Computed values

MnAlSi in P4/nmm, (001) surface, 5.7 Å film | DFT (LDA) (remark: doubtful: it includes the strain energy of another functional's geometry) | surface energy 1.84 J m-2
ordered Sc₀.₈Ga₀.₂N in Immm, (010) surface, thickness t = 8.9 Å | optPBE-vdW (remark: doubtful: it includes the strain energy of another functional's geometry) | surface energy 1.22 J m-2
BaScSn in P4/nmm, (100) surface, thickness t = 7.4 Å | DFT (PBEsol) | surface energy 0.85 J m-2
Ag₂AsSbSr in P4/nmm, (100) surface, thickness t = 6.9 Å | MS1 (remark: doubtful: it includes the strain energy of another functional's geometry) | surface energy 0.62 J m-2
Mn6CN2 in P-31m, (11-20) surface, 7.1 Å film | MACE-MPA-0 (machine-learned potential) | surface energy 1.71 J m-2
Ta₈V in I4/mmm, (100) surface, thickness t = 9.7 Å | optB88-vdW (remark: doubtful: it includes the strain energy of another functional's geometry) | surface energy 2.55 J m-2
BaGeO₃ in P2₁2₁2₁, (100) surface, thickness t = 9.1 Å | DFT (r2SCAN) | surface energy 0.70 J m-2
Au₅FePd₆ in Cmmm, (010) surface, thickness t = 17.9 Å | hybrid DFT (HSE06) (remark: doubtful: it includes the strain energy of another functional's geometry) | surface energy 1.21 J m-2